Simulation summary

compound	case	method	remark	mean d_Hf-Cl to the surface prior to the kick [Å]	mean hafnium-chlorine bond length within the group before the kick [Å]	net charge of the group from Bader analysis before the impulse [e]	pre-recoil Bader charge QB of the Hf that receives the kick [e]	average net atomic charge (Bader) per Cl atom bonded to it before the recoil is applied [e]
clean amorphous HfO2 after replacing O with 2 Cl at 7.5 nm⁻²	recoil ejection of HfCl3 from the surface, HfCl3 with 3 Hf-Cl bonds to the surface given a translational kick straight out along the normal, its Hf starting 1.39 Å under the highest atom, in a 1.19 nm² cell at 0 K	r2SCAN	a learned potential made the glass	2.63	2.33	0.59	2.36	-0.66